DFT results

Formula	Space group	Functional	Result	lab value
WNb2VC4	Pmm2	SevenNet-l3i5 (machine-learned potential)	shear modulus (Hill average) 152.2 GPa; Young's modulus (Hill average) 384.1 GPa; Poisson's ratio (Hill average) 0.262; longitudinal speed of sound in a polycrystal 7.207 km/s; transverse speed of sound in a polycrystal 4.094 km/s; elastic Debye temperature 614.7 K	-
BaTe₃	Cmcm	DFT-PBEsol	shear modulus (Hill average) 6.03 GPa; Young's modulus (Hill average) 16.27 GPa; Poisson's ratio (Hill average) 0.348; longitudinal speed of sound in a polycrystal 2.142 km/s; transverse speed of sound in a polycrystal 1.035 km/s; elastic Debye temperature 102.7 K	-
Al₂Ni₃In	R-3m	PET-OMat-S (machine-learned potential)	shear modulus (Hill average) 41.22 GPa; Young's modulus (Hill average) 111.5 GPa; elastic constant C11 202.0 GPa; elastic constant C12 90.95 GPa; elastic constant C13 98.37 GPa; elastic constant C33 158.3 GPa	-
TaNbCN	P6₃mc	MACE-MPA-0 (machine-learned potential)	shear modulus (Hill average) 136.8 GPa; Young's modulus (Hill average) 360.6 GPa; elastic constant C11 514.3 GPa; elastic constant C12 220.1 GPa; elastic constant C13 244.9 GPa; elastic constant C33 528.2 GPa	-
Ba₂SrCaCd	P4/mmm	PET-OMat-S (machine-learned potential)	shear modulus (Hill average) 5.06 GPa; Young's modulus (Hill average) 13.33 GPa; elastic constant C11 24.15 GPa; elastic constant C12 6.45 GPa; elastic constant C13 6.34 GPa; elastic constant C33 23.17 GPa	-
Mg2Hg4Te3Se3	P1	DFT-PBEsol	shear modulus (Hill average) 13.01 GPa; Young's modulus (Hill average) 35.51 GPa; highest zone-centre vibration of the computed cell 283.8 cm⁻¹; energy of mixing from MgHg2Te3 and MgHg2Se3 in the Imm2 structure 20.96 meV/atom; Poisson's ratio (Hill average) 0.364; longitudinal speed of sound in a polycrystal 3.045 km/s	-
Co₃Ag₂Ni₃	P3m1	EAM (force field)	shear modulus (Hill average) 43.81 GPa; Young's modulus (Hill average) 118.3 GPa; elastic constant C11 194.3 GPa; elastic constant C12 112.8 GPa; elastic constant C13 85.87 GPa; elastic constant C33 227.7 GPa	-
Cs2ZnF5	P4/mmm	SevenNet-l3i5 (machine-learned potential)	shear modulus (Hill average) 8.14 GPa; Young's modulus (Hill average) 21.26 GPa; elastic constant C11 31.35 GPa; elastic constant C12 5.89 GPa; elastic constant C13 10.54 GPa; elastic constant C33 54.43 GPa	-
Pb₃Zn₂Se₂Te₃	Cm	DFT (r2SCAN)	shear modulus (Hill average) 11.26 GPa; Young's modulus (Hill average) 28.98 GPa; highest zone-centre vibration of the computed cell 239.9 cm⁻¹; Poisson's ratio (Hill average) 0.287; longitudinal speed of sound in a polycrystal 2.403 km/s; transverse speed of sound in a polycrystal 1.314 km/s	-
ZnPbP₂	P-4m2	DFT-PBEsol	shear modulus (Hill average) 32.67 GPa; Young's modulus (Hill average) 83.87 GPa; elastic constant C11 113.1 GPa; elastic constant C12 32.81 GPa; elastic constant C13 50.01 GPa; elastic constant C33 89.89 GPa	-
CdSnO₃	C2/m	rVV10	shear modulus (Hill average) 16.59 GPa; Young's modulus (Hill average) 46.91 GPa; Poisson's ratio (Hill average) 0.414; longitudinal speed of sound in a polycrystal 4.155 km/s; transverse speed of sound in a polycrystal 1.591 km/s	CdSnO3 (perovskite structure, Pnma): longitudinal speed of sound = 6.33 km/s (polycrystal), transverse speed of sound = 3.38 km/s (polycrystal)
Y₂NiZn	Amm2	SevenNet-l3i5 (machine-learned potential)	shear modulus (Hill average) 14.50 GPa; Young's modulus (Hill average) 40.47 GPa; Poisson's ratio (Hill average) 0.395; longitudinal speed of sound in a polycrystal 3.860 km/s; transverse speed of sound in a polycrystal 1.605 km/s; elastic Debye temperature 192.2 K	-
Al₂S₂Te	I4₁md	PET-OMAD-S (machine-learned potential)	shear modulus (Hill average) 21.14 GPa; Young's modulus (Hill average) 51.26 GPa; elastic constant C11 74.32 GPa; elastic constant C12 7.34 GPa; elastic constant C13 14.84 GPa; elastic constant C33 47.71 GPa	-
In₄GaP₄As	Imm2	GFN1-xTB (tight binding)	shear modulus (Hill average) 24.84 GPa; Young's modulus (Hill average) 66.31 GPa; Poisson's ratio (Hill average) 0.335; Vickers hardness (empirical estimate) 3.751 GPa; longitudinal speed of sound in a polycrystal 4.614 km/s; transverse speed of sound in a polycrystal 2.301 km/s	-
YVS₄	I4₁/amd	DFT-PBEsol	shear modulus (Hill average) 20.15 GPa; Young's modulus (Hill average) 54.45 GPa; elastic constant C11 112.8 GPa; elastic constant C12 19.87 GPa; elastic constant C13 39.09 GPa	-
YInBr₆	C2	MACE-MPA-0+D3(BJ) (machine-learned potential)	shear modulus (Hill average) 7.56 GPa; Young's modulus (Hill average) 18.51 GPa; highest zone-centre vibration of the computed cell 208.0 cm⁻¹; energy of mixing from InBr3 and YBr3 in the C2/m structure 0.219 meV/atom; Poisson's ratio (Hill average) 0.224	-
Li₂InAlSe₃S	P1	MACE-MPA-0 (machine-learned potential)	shear modulus (Hill average) 17.65 GPa; Young's modulus (Hill average) 45.04 GPa; highest zone-centre vibration of the computed cell 384.6 cm⁻¹; energy of mixing from Li2InAlSe4 and Li2InAlS4 in the I-4 structure 5.094 meV/atom; Poisson's ratio (Hill average) 0.276; longitudinal speed of sound in a polycrystal 3.971 km/s	-
Ba₂AgSb	R3m	PET-OMat-S (machine-learned potential)	shear modulus (Hill average) 7.62 GPa; Young's modulus (Hill average) 19.82 GPa; elastic constant C11 30.61 GPa; elastic constant C12 13.88 GPa; elastic constant C13 9.65 GPa; elastic constant C33 23.27 GPa	-
NaZr2AsTe2	R-3m	MACE-MPA-0 (machine-learned potential)	shear modulus (Hill average) 24.79 GPa; Young's modulus (Hill average) 63.08 GPa; elastic constant C11 84.54 GPa; elastic constant C12 33.78 GPa; elastic constant C13 29.03 GPa; elastic constant C33 66.70 GPa	-
Cu₃VO₃Te	R3m	PET-OMAD-S (machine-learned potential)	shear modulus (Hill average) 23.21 GPa; Young's modulus (Hill average) 60.42 GPa; elastic constant C11 95.17 GPa; elastic constant C12 41.61 GPa; elastic constant C13 37.73 GPa; elastic constant C33 53.91 GPa	-
K₂Ag₄BiAs	Pmm2	PET-MAD-S 1.6 (machine-learned potential)	shear modulus (Hill average) 8.13 GPa; Young's modulus (Hill average) 21.60 GPa; Poisson's ratio (Hill average) 0.329; longitudinal speed of sound in a polycrystal 2.320 km/s; transverse speed of sound in a polycrystal 1.173 km/s; elastic Debye temperature 129.1 K	-
In4GaP4Sb	Imm2	DFT-PBEsol	shear modulus (Hill average) 29.69 GPa; Young's modulus (Hill average) 76.92 GPa; Poisson's ratio (Hill average) 0.295; Vickers hardness (empirical estimate) 4.483 GPa; longitudinal speed of sound in a polycrystal 4.537 km/s; transverse speed of sound in a polycrystal 2.445 km/s	-
Ba₂ScVO₆	Fm-3m	PET-OMAD-S (machine-learned potential)	shear modulus (Hill average) 97.44 GPa; Young's modulus (Hill average) 242.2 GPa; elastic constant C11 278.7 GPa; elastic constant C12 96.11 GPa; elastic constant C44 101.8 GPa; Poisson's ratio (Hill average) 0.243	-
RbAgZrF6	P312	PET-MAD-S 1.6 (machine-learned potential)	shear modulus (Hill average) 6.74 GPa; Young's modulus (Hill average) 18.45 GPa; elastic constant C11 40.25 GPa; elastic constant C12 31.46 GPa; elastic constant C13 16.52 GPa; elastic constant C33 22.98 GPa	-